Q: What does DFT (PBEsol) give for an adsorbed Ti atom on Si-terminated TiSi(100) (FeB type) (ideal cut, lowest-energy termination) (remark: not checked against measurements; uses lower magnetic states in which it wasn't relaxed; this ideal face wouldn't be stable in equilibrium)?
A: The effective formation energy (stoichiometric bulk reference, 300 °C) is -0.11 eV.

Q: What does RPBE give for Hf-Si divacancy in hafnium monosilicide (HfSi) [Pnma] (remark: the same calculation in r2SCAN missed its lab check on diffusion in compounds)?
A: The E_f,eff (300 °C, stoichiometric composition) is 3.44 eV.

Q: What does DFT (PBEsol) give for the Ni vacancy on Al/Ni-terminated D513 Ni2Al3(11-20) (ideal cut) (remark: not checked against measurements; this ideal face wouldn't be stable in equilibrium)?
A: The effective formation energy (stoichiometric bulk reference, 300 °C) is 0.17 eV.

Task: estimate the RPBE result for Rh on Al's site paired with one Al vacancy in rhodium aluminide (RhAl) [Pm-3m] (remark: the same calculation in r2SCAN missed its lab check on diffusion in compounds).
Answer: E_f,eff (300 °C, stoichiometric composition) 3.23 eV

Q: What does DFT (PBEsol) give for the Ir vacancy on Si-terminated MnP-type IrSi(011) (ideal cut, lowest-energy termination) (remark: not checked against measurements; the perfect crystal would probably distort at 0 K; the crystal distorts easily, so it may depend on the cell; may not be converged with the cell's size)?
A: The effective formation energy (stoichiometric bulk reference, 300 °C) is 1.54 eV.